Calculated properties

When zinc-blende boron nitride (110) covered by cuprite cuprous oxide (110) is calculated with r²SCAN+rVV10, the work per unit area to separate the interface into two free surfaces is 1.68 J/m², the shortest nearest-neighbour distance across the interface is 1.52 Å and the dipole-induced potential shift at the interface is -0.918 eV.
We ran r²SCAN+rVV10 on I4/mmm In(101) on P63/mmc CuAlO2(10-10) (remark: this method failed a lab check: work of separation) and found that its work per unit area to separate the interface into two free surfaces is 0.550 J/m².
We ran r²SCAN+rVV10 on tetragonal InGaAs2(100) [zincblende (110)] covered by rutile-type ruthenium dioxide (110) (remark: this method failed a lab check: work of separation) and found that its work per unit area to separate the interface into two free surfaces is 1.26 J/m².
When cubic potassium manganese fluoride (111) covered by hexagonal potassium antimonide (0001) is calculated with r²SCAN+rVV10, the work per unit area to separate the interface into two free surfaces is 1.31 J/m², the shortest nearest-neighbour distance across the interface is 2.43 Å and the dipole-induced potential shift at the interface is -2.06 eV.
When hexagonal Ru7B3(0001) covered by face-centered cubic aluminum(111) is calculated with r²SCAN+rVV10, the work per unit area to separate the interface into two free surfaces is 4.93 J/m², the shortest nearest-neighbour distance across the interface is 2.42 Å and the work function difference (Al minus Ru7B3) is -0.575 eV.
We ran r²SCAN+rVV10 on matlockite-type lead fluorobromide (001) covered by titanium dioxide (100) (P42/mnm) and found that its work per unit area to separate the interface into two free surfaces is 0.210 J/m², its shortest nearest-neighbour distance across the interface is 3.14 Å and its dipole-induced potential shift at the interface is 0.0438 eV.
We ran r²SCAN+rVV10 on rhombohedral cadmium chloride (0001) covered by trigonal titanium diselenide (0001) (remark: this method failed a lab check: work of separation) and found that its work per unit area to separate the interface into two free surfaces is 0.213 J/m².
We ran r²SCAN+rVV10 on B1 holmium nitride (100) covered by cubic aluminum phosphide (100) and found that its work per unit area to separate the interface into two free surfaces is 1.68 J/m², its shortest nearest-neighbour distance across the interface is 1.88 Å and its dipole-induced potential shift at the interface is 2.07 eV.
We ran r²SCAN+rVV10 on rhombohedral SrZrN2(10-14) covered by Nowotny–Juza lithium zinc nitride (100) and found that its work per unit area to separate the interface into two free surfaces is 1.93 J/m², its shortest nearest-neighbour distance across the interface is 1.95 Å and its dipole-induced potential shift at the interface is 1.81 eV.
We ran r²SCAN+rVV10 on trigonal tellurium(10-10) covered by face-centered cubic platinum(111) (remark: this method failed a lab check: work of separation) and found that its work per unit area to separate the interface into two free surfaces is 2.01 J/m².
When Fm-3m Ag(110) on I-42d CuAlTe2(110) is calculated with r²SCAN+rVV10 (remark: this method failed a lab check: work of separation), the work per unit area to separate the interface into two free surfaces is 1.00 J/m².
We ran r²SCAN+rVV10 on hexagonal aluminum nitride (10-10) covered by hexagonal titanium diboride (0001), coincidence cell 3 (remark: this method failed a lab check: work of separation) and found that its work per unit area to separate the interface into two free surfaces is 3.12 J/m².
We ran r²SCAN+rVV10 on Fm-3m NaF(100) on Fm-3m Ar(100) and found that its work per unit area to separate the interface into two free surfaces is 0.0854 J/m², its shortest nearest-neighbour distance across the interface is 3.38 Å and its dipole-induced potential shift at the interface is 0.0967 eV.
We ran r²SCAN+rVV10 on orthorhombic titanium monosilicide (110) covered by monoclinic Cu6Sn5(100) and found that its work per unit area to separate the interface into two free surfaces is 2.36 J/m², its shortest nearest-neighbour distance across the interface is 2.31 Å and its work function difference (Cu6Sn5 minus TiSi) is 0.172 eV.
When hexagonal boron nitride (0001) covered by cubic tantalum nitride (100) is calculated with r²SCAN+rVV10 (remark: this method failed a lab check: work of separation), the work per unit area to separate the interface into two free surfaces is 0.528 J/m².
We ran r²SCAN+rVV10 on cubic germanium(100) covered by cubic barium magnesium tungstate (100) and found that its work per unit area to separate the interface into two free surfaces is 1.33 J/m², its shortest nearest-neighbour distance across the interface is 1.85 Å and its dipole-induced potential shift at the interface is -3.08 eV.
When rhombohedral alumina(0001) covered by face-centered cubic rhodium(111) is calculated with r²SCAN+rVV10 (remark: this method failed a lab check: work of separation), the work per unit area to separate the interface into two free surfaces is 2.03 J/m².
We ran r²SCAN+rVV10 on hexagonal zinc oxide (0001)A covered by hexagonal Al5C3N(0001) and found that its work per unit area to separate the interface into two free surfaces is 2.28 J/m², its shortest nearest-neighbour distance across the interface is 1.96 Å and its dipole-induced potential shift at the interface is -0.00568 eV.
When tetragonal tribarium silicate (001) covered by cubic sodium fluoride (100) is calculated with r²SCAN+rVV10, the work per unit area to separate the interface into two free surfaces is 0.350 J/m², the shortest nearest-neighbour distance across the interface is 2.29 Å and the dipole-induced potential shift at the interface is 0.317 eV.
When Im-3m Li(110) on Pm-3n Nb3Sn(110) is calculated with r²SCAN+rVV10, the work per unit area to separate the interface into two free surfaces is 1.98 J/m², the shortest nearest-neighbour distance across the interface is 2.78 Å and the work function difference (Li minus Nb3Sn) is -0.469 eV.
We ran r²SCAN+rVV10 on P-3m1 PtSe2(0001) on R-3m KLaTe2(0001), fit 2 (remark: this method failed a lab check: work of separation) and found that its work per unit area to separate the interface into two free surfaces is 0.260 J/m².
We ran r²SCAN+rVV10 on cubic lead sulfide (100) covered by NaCl-type lithium iodide (100) and found that its work per unit area to separate the interface into two free surfaces is 0.484 J/m², its shortest nearest-neighbour distance across the interface is 2.58 Å and its dipole-induced potential shift at the interface is 0.865 eV.
When orthorhombic bismuth niobate (110) covered by trigonal lithium hexafluorozirconate (10-11) is calculated with r²SCAN+rVV10, the work per unit area to separate the interface into two free surfaces is 0.840 J/m², the shortest nearest-neighbour distance across the interface is 1.94 Å and the dipole-induced potential shift at the interface is 1.23 eV.
When Pm-3m RbCaF3(110) on Fm-3m SnF3(110), fit 2 is calculated with r²SCAN+rVV10, the work per unit area to separate the interface into two free surfaces is 0.828 J/m², the shortest nearest-neighbour distance across the interface is 2.04 Å and the dipole-induced potential shift at the interface is -0.706 eV.